With r²SCAN, we obtain for Rb2ThAu2Se4 (space group C2/m, no. 12) (cell parameters taken from Rb2ThAu2Te4) a computed min. direct gap of 1.302 eV.
Calculations on ScHfTaO6 (space group P4_2nm, no. 102) (+4.5% strain along [100], no Poisson relaxation) with CAM-B3LYP yield a computed min. direct gap of 8.210 eV.